{"formula": "Zr2Si", "sg": "P-62m", "case": "(11-21) surface", "xc": "r2SCAN", "surface formation energy [J/m^2]": 1.9}
{"formula": "MgAuZn2", "sg": "I4/mmm", "case": "(112) surface", "xc": "RPBE", "remark": "relaxed again to a volume 8% larger than its try's", "DFT-RPBE adsorption energy E_ads of C [eV]": 4.08}